Calculated properties

With PBE, we obtain for RuCo5 (space group P-3m1) a mean density of states in a window of roughly ±0.4 eV centred on EF of 1.058 states/eV per atom, a spin polarization near the Fermi level of -44.66 % and a largest on-site spin moment of 1.670 Bohr magnetons.
Calculations on FeSb₂ (space group No. 58) with PBE (remark: doubtful) yield a mean density of states in a window of roughly ±0.4 eV centred on EF of 0.660 states/eV per atom and a spin polarization near the Fermi level of -49.56 %.
Calculations on TiVO₄ (space group No. 31) with PBE yield a mean density of states in a window of roughly ±0.4 eV centred on EF of 0.341 states/eV per atom, a spin polarization near the Fermi level of 92.98 %, a largest on-site spin moment of 0.790 Bohr magnetons and a ΔE relative to C2/c of -2.55 meV per atom.
With r²SCAN, we obtain for Pd₃Ni₄Ge₄Si (space group No. 107) (+2% biaxial strain in the (001) plane) a mean density of states in a window of roughly ±0.4 eV centred on EF of 0.405 states/eV per atom, an energy difference ΔE with respect to the unstrained lattice of 6.849 meV per atom and an average of the two in-plane principal stresses (tension taken as positive) of 3.992 GPa.
With PBE, we obtain for CoNiRh₄S₈ (space group No. 216) a mean density of states in a window of roughly ±0.4 eV centred on EF of 0.614 states/eV per atom, a spin polarization near the Fermi level of -0.55 % and a largest on-site spin moment of 0.857 Bohr magnetons.
Calculations on InBN₂ (space group No. 146) with r2SCAN+D3(BJ) (remark: doubtful) yield a mean density of states in a window of roughly ±0.4 eV centred on EF of 0.049 states/eV per atom.
Calculations on Nb3W3C5 (space group Cm) (-0.8% biaxial strain in the (001) plane) with r²SCAN yield a mean density of states in a window of roughly ±0.4 eV centred on EF of 0.400 states/eV per atom, an energy difference ΔE with respect to the unstrained lattice of 2.085 meV per atom and an average of the two in-plane principal stresses (tension taken as positive) of -3.478 GPa.
Calculations on Zr₄Co₇Ge₆ (space group No. 229) (+1% uniaxial strain along [001]) with PBE yield a mean density of states in a window of roughly ±0.4 eV centred on EF of 0.539 states/eV per atom, an energy difference ΔE with respect to the unstrained lattice of 0.981 meV per atom and a uniaxial stress (+ tensile, − compressive) of 2.159 GPa.